At the r2SCAN+rVV10 level, trifluoroacetylacetone (enol) adsorbed on a free monolayer of MoS2 (non-dissociative adsorption, θ = 0.72 nm⁻²) shows an adsorbate charge state from Bader charge analysis (net charge, electron gain negative) of -0.03 e and a ΔE_vac on adsorption of -0.10 eV. According to r2SCAN+rVV10, a Cl atom (in Cl3Hf; bonded to Hf, and to Co of the surface) of the adsorbed product of the step HfCl4 → HfCl3* + Cl* on bare Co(0001) (coverage 1.19 per nm²) (remark: the product may have lower forms) has a bonded Cl–Hf distance of 2.38 Å, a length of the Cl-Co bond to the substrate of 2.62 Å and a height along the surface normal, measured from the adsorbate-free slab's topmost heavy atom of 2.8 Å. At the r2SCAN on r2SCAN+rVV10 geometries level, a surface O atom (bonded to Si, and to Si of the adsorbate; 0.5 Å below the adsorbate-free surface's top heavy atom) beside the adsorbed product of the step O-H* + Si(nPr)(OMe)3 → O-Si(nPr)(OMe)2* + MeOH on SiO2 (amorphous, 4.1 surface OH per nm²) (coverage = 0.69/nm2) (remark: one small patch, and a learned potential made the glass; the surface is metastable, as it has a lower form; the product may have lower forms) shows an O Bader charge (ground state) of -1.63 e and an atoms-in-molecules (AIM) charge on O with the core vacancy present and its charge counted of -0.91 e. According to LAK on r2SCAN geometries, an In atom (bonded to 6 O; to 5 O without the defect; 3.12 Å from the defect) at interstitial H (charge -1; as H on metal; nearest metals Ga at 1.8 Å, In at 2.0 Å, In at 2.7 Å, In at 3.1 Å and In at 3.4 Å) in a-In-Ga-O (cation ratio In:Ga = 1:1) (remark: such values missed their lab check, which had only other elements; a learned potential made the glass; usually not the lowest form at this charge; includes a lasting rearrangement of the glass) has a ¹¹⁵In NMR quadrupolar coupling parameter C_Q of -228 MHz. At the RPBE//r2SCAN+rVV10 level, the reaction Hf(NH2)2* + 2 F* → Hf vacancy + HfF2(NH2)2(g) at a top Hf atom (originally bonded to already come out onto the surface, 6.3 Å from its site, and has 6 F) on fluorinated (-111)-oriented slab of monoclinic HfO2 with 18.3 × 10¹⁴ fluorine atoms per cm² (after surface restructuring, in a cell of 1.31 nm²) (remark: not checked against measurements; the surface has many rebuilt forms, and lower ones may exist; the surface is metastable, as it has a lower form) shows an energy cost of releasing the etch product from the surface into the gas phase of 0.51 eV. According to scalar-relativistic LDA, an isolated pair of neutral Rb and Bi atoms (lowest electronic state found, head-on collision, by centre-of-mass energy) (remark: not checked against measurements) has a distance of closest approach at 300 eV of 0.988 Å, a distance of closest approach at 1000 eV of 0.732 Å and a distance of closest approach at 3000 eV of 0.530 Å. At the HSE06//r2SCAN+rVV10 level, the reaction O(surface) + 1/2 S2(g) → S(surface) + 1/2 O2(g) on rearranged form of bare β-Ga2O3(010), after replacing 5.1 O per nm² by S (1.37 nm^2 surface supercell) (remark: not checked against measurements) shows a mean ΔE_rxn from zero up to this coverage of 0.68 eV. According to PBEsol ΔSCF on r2SCAN geometries, a Hf atom (bonded to 7 O at 2.04 to 2.38 Å and 1 N at 2.36 Å; 2.5 Å into the amorphous HfO2 from the electrode's outer plane) in a stack of TaN(001)/amorphous HfO2/TaN(001) with an excess of 4.8 O atoms nm⁻² (remark: atoms' shifts narrowly missed their lab check; one small model of the interface; the stack has a lower, rebuilt form; a final state screened by an electron from the metal, up to 1 eV under the poorly screened one; the oxide's binding energies are probably too high) has a shift in Hf 4f core-electron binding energy (CEBE) on going from HfF4 gas (vacuum-level zero) to the solid (Fermi-level zero) of -8.25 eV. According to transition-state theory on HSE06-D3(BJ)//r2SCAN+rVV10, the reaction SiH4 → SiH3* + H* on bare Ge(100), with buckled dimers (p(2×2)) (1.28 nm² cell, gas at 10 Pa) (remark: r2SCAN+rVV10 missed its lab check on sticking probabilities; a lower path may exist) has an Arrhenius activation energy of the reaction from the adsorbed state at 250 °C of 0.63 eV, a log10 of the forward rate constant from the adsorbed state (s⁻¹) at 250 °C of 6.1, a lg(k_rev/s⁻¹), T = 250 °C of -4.5 and a lg(rf / s⁻¹) per site, reverse reaction excluded, T = 250 °C of 0.1. At the PBE0-D3(BJ)//ωB97X-D3(BJ) level, dissociative electron ionisation of an isolated CH2ClBr molecule giving neutral CH2Br, Cl⁺ and 2 outgoing electrons shows a 0 K thermochemical limit for the reaction of 16.31 eV. According to r2SCAN+rVV10//rev-vdW-DF2, *SiH2F → *SiHF + *H on the Si/Ti-terminated Ti5Si3(0001) facet (remark: the same calculation in rev-vdW-DF2 missed its lab check; run without spin, with rev-vdW-DF2's change with spin added; the program warned about an electronic state) has a barrier height from the adsorbed reactant to the transition state of 0.63 eV. At the ωB97M-V/SMD//B3LYP-D4 level, the aqueous cleavage of the Si-O bond of Si(OSiH3)(OH)2-OSiH3 (a cluster model of SiO2) by HF2⁻ with NH4⁺ (3 further explicit waters, etchant at 1 mol/L, its parts already together, associative path) (remark: this method missed its lab check) shows an Eel(product complex) − Eel(separated reactants) of -56.2 kJ mol⁻¹. At the CCSD(T)//ωB97X-D3(BJ) level, the gas-phase ion-pair formation e⁻ + nPr → C3H6⁺ + H⁻ + e⁻ (parent molecule: propyl radical) (remark: not checked against measurements) shows a 0 K thermochemical limit for the reaction of 10.34 eV. At the rev-vdW-DF2//r2SCAN+rVV10 level, the reaction Hf* + 4 Hhfac(g) → Hf vacancy holding 4 H + Hf(hfac)4(g) at a top Hf atom (originally bonded to 6 O) on clean m-HfO2(-111) (1.31 nm^2 surface supercell) (remark: r2SCAN+rVV10 missed its lab check on which materials etch) shows a ΔE_rxn per atom removed (overall reaction) of -2.74 eV. At the HSE06 level, V_O with added N near the a-HfO2/a-InGa3Zn2O8 interface (d_int = 2.5 Å (in a-InGa3Zn2O8, from interface #1)) (remark: one site in one model; this method missed its lab check) shows an isotropic HFCC (14N) of the atom with the largest spin population, charge state +2 of 40.4 MHz. At the LAK level, monoclinic Ca5Pt2 in C2/c, #15 (relaxed using the r2SCAN functional, b the shortest axis and a the longest) shows a vF (Fermi-surface average) of 4.07 ×10⁵ m/s.